- CsPd₄AlGe₂ in P4/mmm, tetragonal: DFT-r2SCAN calculated density 6.94 g cm⁻³, cohesive energy (E_coh) 4.00 eV atom⁻¹, total density of states (TDOS) at E_F 0.454 per eV per atom
- BaNi2P4 in Immm: DFT-r2SCAN calculated density 5.12 g cm⁻³, E_hull (compound itself excluded from the hull) -15 meV per atom, cohesive energy (E_coh) 4.32 eV atom⁻¹, total density of states (TDOS) at E_F 0.27 per eV per atom
- MgPt₂ in P3̄m1, trigonal: r2SCAN+rVV10 calculated density 15.08 g cm⁻³, cohesive energy (E_coh) 5.19 eV atom⁻¹, total density of states (TDOS) at E_F 0.397 per eV per atom
- Au₃Cd₅ in I4/mcm, tetragonal: DFT-r2SCAN calculated density 12.10 g cm⁻³, E_hull (compound itself excluded from the hull) -1 meV per atom, cohesive energy (E_coh) 2.16 eV atom⁻¹, total density of states (TDOS) at E_F 0.15 per eV per atom
- Zr₁₀Te₁₁ in R3m, rhombohedral, nonmagnetic calculation: DFT-r2SCAN calculated density 7.24 g cm⁻³, cohesive energy (E_coh) 4.90 eV atom⁻¹, total density of states (TDOS) at E_F 0.494 per eV per atom
- Cu₂V₂Mo₇S₁₈ in C2/m, monoclinic: DFT-r2SCAN calculated density 4.73 g cm⁻³, E_hull (compound itself excluded from the hull) 35 meV per atom, cohesive energy (E_coh) 4.71 eV atom⁻¹
- MgWN₂ in R3m, rhombohedral: DFT-r2SCAN calculated density 10.02 g cm⁻³, E_hull (compound itself excluded from the hull) 39 meV per atom, cohesive energy (E_coh) 5.85 eV atom⁻¹
- VAs in P6₃/mmc, hexagonal: r2SCAN+rVV10 calculated density 6.47 g cm⁻³, E_hull (compound itself excluded from the hull) -81 meV per atom, cohesive energy (E_coh) 4.67 eV atom⁻¹, total density of states (TDOS) at E_F 0.31 per eV per atom; vs measured: VAs (Pnma): density 6.28 g/cm³
- Cu₉Mg₂InSn₄Te₁₆ in P4̄, tetragonal: DFT-r2SCAN calculated density 5.71 g cm⁻³, E_hull (compound itself excluded from the hull) 24 meV per atom, cohesive energy (E_coh) 3.11 eV atom⁻¹, total density of states (TDOS) at E_F 0.07 per eV per atom
- CeBiHf₆Si₈O₃₂ in Cm, monoclinic: DFT-r2SCAN calculated density 6.66 g cm⁻³, E_hull (compound itself excluded from the hull) 42 meV per atom, cohesive energy (E_coh) 6.83 eV atom⁻¹
- Mn2Ga2S5 in P-3m1: r2SCAN+rVV10 calculated density 3.83 g cm⁻³, E_hull (compound itself excluded from the hull) 15 meV per atom, cohesive energy (E_coh) 4.10 eV atom⁻¹; vs measured: density 3.73 g/cm³ (trigonal)
- Yb₂Pd₆Si in R3̄m, rhombohedral: DFT (LDA) calculated density 11.37 g cm⁻³, E_hull (compound itself excluded from the hull) -6 meV per atom, total density of states (TDOS) at E_F 1.39 per eV per atom
- Se5S in P1: r2SCAN+rVV10 calculated density 4.45 g cm⁻³, E_hull (compound itself excluded from the hull) 39 meV per atom, cohesive energy (E_coh) 2.73 eV atom⁻¹
- ScTiNiSi₂ in C2/m, monoclinic: DFT-r2SCAN calculated density 4.63 g cm⁻³, E_hull (compound itself excluded from the hull) 30 meV per atom, cohesive energy (E_coh) 5.38 eV atom⁻¹, total density of states (TDOS) at E_F 0.45 per eV per atom
- CaPbAlNbO₆ in R3, rhombohedral: DFT-r2SCAN calculated density 6.61 g cm⁻³, E_hull (compound itself excluded from the hull) 43 meV per atom, cohesive energy (E_coh) 5.98 eV atom⁻¹
- Pd₉Zn₉Si₂ in P4/mmm, tetragonal: DFT-r2SCAN calculated density 9.56 g cm⁻³, E_hull (compound itself excluded from the hull) 62 meV per atom, cohesive energy (E_coh) 3.45 eV atom⁻¹, total density of states (TDOS) at E_F 0.31 per eV per atom